Calculated properties

Q: What does scalar-relativistic MP2 give for an isolated Kr⁰–Au⁰ atom pair (lowest electronic state found, relative to the separated-atom limit) (remark: not checked against measurements)?
A: The interaction energy (3 Å apart) is 0.012 eV.

Q: What does DFT-r2SCAN give for interstitial H in amorphous InGaZnO4 (cooled at 3 K/ps) (168-atom sample no. 8, Fermi level at the conduction band minimum, against ½H2) (remark: a learned potential made the glass; the activation energy is too high, to judge by measurements)?
A: The lowest formation energy plus long-range migration barrier (charge +1) is 0.09 eV.